Simulation summary

We ran DFT-HSE06 on CuAuBi$_{2}$Te$_{6}$ in Cm and found that its density is 7.167 g/cm³, its mean distance to the nearest neighbour is 2.750 Å, its lattice constant a is 19.91 Å, its lattice constant b is 4.517 Å, its lattice constant c is 7.443 Å and its β of the conventional cell is 90.02 °.